Compound & Symmetry & System & Method & Remark & Result \\
\hline
initially bare monoclinic HfO2(-111), after adding 10.7 HCl per nm² & - & one impact of a neutral 25 eV Ar atom, incident along the normal, on a line that passes 1.65 Å from Cl 1.4 Å below the top and 0.67 Å from H 4.0 Å below the top, slab at 0 K, depths below the host's highest atom, negative above it & r2SCAN molecular dynamics & the total energy wasn't well conserved; one trajectory, not a mean & projectile kinetic energy E$_{k}$ at time 1.2 fs 25.01 eV; projectile kinetic energy E$_{k}$ at time 7.1 fs 24.97 eV; projectile kinetic energy E$_{k}$ at time 13 fs 24.82 eV; projectile kinetic energy E$_{k}$ at time 18.9 fs 24.50 eV; projectile kinetic energy E$_{k}$ at time 24.9 fs 24.29 eV; projectile kinetic energy E$_{k}$ at time 30.9 fs 24.41 eV \\
fluorinated wurtzite ZnO(10-10), with 11.9 F per nm² & - & ligand transfer F* + Al(CH3)3 → CH3* + AlF(CH3)2, which hands CH3 to a top Zn atom (originally bonded to 4 F and 1 O), 1.34 nm² cell & rev-vdW-DF2//r2SCAN+rVV10 & r2SCAN+rVV10 missed its lab check on barriers; a higher saddle may lie on the way; a lower path may exist; a more strongly bound state lies off this path; the saddle may be that of another motion; the surface is metastable, as it has a lower form & E$_{a}$,overall (largest rise from any state to a later one, incl. desorption) 1.26 eV \\
H_i defect in amorphous In-Sn oxide, cation ratio In:Sn = 9:1 & - & defect charge -1, H bridging In and Sn at 1.86 and 1.90 Å respectively, H to nearest O 2.46 Å & r2SCAN meta-GGA & a learned potential made the glass; this method's wavenumbers just missed their lab check & ω$_{max}$ of H (harmonic) 1360 cm-1; Bader charge of H -0.42 e \\
H/Ru(0001) (1 ML, fcc hollow) & - & C atom (bonded to 3 H and N; one of 2 alike) of intact adsorbed SiH3(NMe2), surface coverage 0.99 nm⁻² & r2SCAN ΔSCF on r2SCAN+rVV10 geometries & its lab check passed, but had no case like this & C 1s core-level binding energy (CLBE, Fermi-level reference, aligned to one measured peak) 285.64 eV \\
Ge(100)-(2×1), with one H on each dimer atom & - & etch step Br2(g) → Br (held as an anion, near the surface but with no covalent bond to it) + Br (on a further Ge and a further Ge), with the surface's Ge-Ge parted (the first reaction of Br2 near the Ge-Ge back bond of (*Ge)2GeBr2; once the site has reacted with 1 HBr), 1.28 nm² cell & HSE06-D3(BJ)//r2SCAN+rVV10 & r2SCAN+rVV10 missed its lab check on barriers; another bond may react more easily & barrier height ΔE‡ above the adsorbed pre-reaction complex 0.54 eV; saddle-point energy relative to the separated-reactant asymptote 0.01 eV; reverse barrier height 0.84 eV; overall energy barrier (largest rise from any state to a later one) 0.54 eV \\
Si & - & Au$_{Si}$-Al$_{Si}$ pair, lowest formation energy configuration for each q & r2SCAN meta-GGA & - & defect relaxation volume in charge state +1 at E$_{F}$ = E$_{VBM}$ 7.4 Å3; V$_{rel}$ (q = +1, E$_{F}$ = CBM) 4.6 Å3; lowest (most negative or least positive) strain derivative of the formation energy among defect orientations, (001) biaxial tension, charge state +1, Fermi level at the valence band maximum -92 meV/%; (dE_f/dε_∥)_max over orientations, (001) biaxial strain, tension positive, q = +1, E$_{F}$ = E$_{VBM}$ -40 meV/%; strain derivative of the defect formation energy for uniaxial stress along [110] (tensile strain positive), charge state +1, E$_{F}$ at the VBM, minimum over defect orientations -97 meV/%; max. dE_f/dε over orientations (uniaxial stress ∥ [110], tensile ε > 0, q = +1, E$_{F}$ = E$_{VBM}$) 11 meV/% \\
amorphous oxide of Ga and Zn in the atomic ratio 1:2 & - & Zn atom (bonded to 4 O; 3.48 Å from the defect) at an O vacancy with one H 2.6 Å away (charge -1; as H on metal; the missing O was bonded to 4 Zn; the metals nearest to the vacant site are Zn at 1.5 Å, Zn at 1.6 Å, Zn at 1.8 Å, Zn at 2.1 Å and Zn at 3.5 Å) & r2SCAN meta-GGA & not checked against measurements; a learned potential made the glass; metals trap two of the electrons, and in HSE06 such forms are almost never as stable as charge +1; without the cell's charged background, about 0.2 eV higher per unit of positive charge; with the core hole its sign may differ & initial-state chemical shift of the Zn 1s binding energy from its mean in the defect-free film -0.25 eV; initial-state Zn 1s core-level binding energy shift relative to the same atom in the defect-free structure -0.15 eV \\
Al_4 cluster on the bare TiSi$_{2}$(001) surface of the C54 phase & - & best structure from the search, no reaction with the substrate & RPBE & the same calculation in r2SCAN+rVV10 missed its lab check; the thin slab distorts; the surface is metastable, as it has a lower form & ΔE per atom relative to bulk metal 0.02 eV; average binding energy per atom of the supported cluster, free-atom reference (positive = bound) 3.14 eV; fragmentation energy into adsorbed clusters of 2 and 2 atoms 0.30 eV \\
amorphous In-Ga oxide (In:Ga = 1:2) & - & Ga atom (neighbours O at 1.86, 1.88, 1.89 and 2.05 Å; H at 1.70 Å; nearest metal Ga at 2.78 Å; 1.7 Å from the defect) at an O vacancy holding one H (charge +1; as H on metal; the missing O was bonded to 1 In and 3 Ga; nearest metals Ga at 1.9 Å, Ga at 1.9 Å, Ga at 2.2 Å, In at 2.3 Å and Ga at 3.4 Å) & r2SCAN meta-GGA & such values missed their lab check; a learned potential made the glass & ⁷¹Ga quadrupole coupling C_Q (eQV_zz/h) -21.3 MHz; electric field gradient asymmetry parameter 0.31 \\
the reaction H2O* → OH* + H* on Rh(111) precovered with 3.0 PF3 per nm² & - & 1.01 nm² cell & harmonic transition-state theory on RPBE//rev-vdW-DF2 & - & log10(k$_{1}$/s⁻¹), forward step, T = 200 °C 2.2; log10(k$_{1}$/s⁻¹), forward step, T = 300 °C 4.0; log10(k$_{1}$/s⁻¹), forward step, T = 400 °C 5.3; 300 °C reverse rate constant per site at unit coverages, log10(k/s⁻¹) 6.5; log10 of the reactive sticking probability at 300 °C, assuming no blocking by the layer -10.9 \\
alpha-quartz O$_{2}$Si & - & V$_{O}$-Ge$_{Si}$ pair, lowest formation energy configuration for each q & HSE06 hybrid DFT & not checked against measurements & formation energy change ΔE$_{form}$ of the defect in charge state 0 for a -1.5% hydrostatic change in cell volume -26 meV; formation energy change ΔE$_{form}$ of the defect in charge state 0 for a +1.5% hydrostatic change in cell volume 28 meV; ΔE$_{form}$ (-2% biaxial strain, (001) plane, q = 0) -65 meV; ΔE$_{form}$ (+2% biaxial strain, (001) plane, q = 0) 72 meV; strain-induced shift in formation energy for the lowest-energy defect orientation, uniaxial stress along [100], -1% strain, q = 0 -38 meV; strain-induced shift in formation energy for the lowest-energy defect orientation, uniaxial stress along [100], +1% strain, q = 0 0 meV \\
bare Co(0001) & - & surface Co atom (bonded to 9 Co, and to Cl of the adsorbate; 0.1 Å above the adsorbate-free surface's top heavy atom; one of 5 alike) beside the adsorbed product of the step TiCl4 → TiCl3* + Cl*, coverage 1.19 per nm² & PBEsol ΔSCF on r2SCAN+rVV10 geometries & its lab check passed, but had no case like this; the product may have lower forms; about the mean of a spin-split line & Co 2p3/2 relative binding energy (substrate line set to zero) -0.21 eV \\
polar orthorhombic (Pca21) HfO$_{2}$ with Ce on 12.5% of the cation sites & - & (111) thin film, in-plane biaxial strain 0%, one Hf$_{28}$Ce$_{4}$O$_{64}$ quasirandom supercell, homogeneous ferroelectric switching with the path passing through the tetragonal polymorph & r2SCAN meta-GGA & not checked against measurements & polarization switching barrier 62.0 meV per formula unit; energy of the switched state relative to the initial state, with the dopant sites unchanged 3.5 meV per formula unit; P$_{s}$ = ΔP/2 along the c axis 46.8 μC/cm2 \\
HfB2 & P6/mmm & Ag migration by the vacancy mechanism, on Hf's site, paired with a vacancy of Hf & RPBE on r2SCAN geometries & not checked against measurements; may not be converged with the cell's size & solute–vacancy binding energy (positive = attractive) -0.03 eV \\
Si$_{2}$W & I4/mmm & interstitial N (N$_{i}$) diffusion, along [001], the slowest diffusion direction & r2SCAN+rVV10 + harmonic transition-state theory on rescaled r2SCAN geometries and vibrations & not checked against measurements & log₁₀[D(100 °C)/(m² s⁻¹)] -25.6; log₁₀[D(400 °C)/(m² s⁻¹)] -16.3; log₁₀[D(800 °C)/(m² s⁻¹)] -12.0; activation energy for diffusion from the Arrhenius slope at 400 °C 1.55 eV; log₁₀ of the diffusivity prefactor in m²/s at 400 °C -4.7 \\
ScF$_{3}$(100) at its fivefold site & - & ligand transfer F* + HI → I* + HF, which hands I to a top Sc atom (originally bonded to 5 F), lateral cell area of 1.62 nm² & HSE06-D3(BJ)//r2SCAN+rVV10 & r2SCAN+rVV10 missed its lab check on barriers; a barrierless path may exist; a higher saddle may lie on the way; the saddle covers only a later part of the step; the saddle may be that of another motion & activation energy referenced to the starting configuration of the path 0.67 eV; saddle-point energy relative to the separated reactants -0.24 eV \\